LDA gives Ni8N (space group Fm-3m) (+1.5% uniaxial strain along [001], other dimensions held) a magnetization M of 0.24 μB per atom.

PBEsol+U gives OsMnBaO$_6$ (space group No. 149) a magnetization M of 0.56 μB per atom.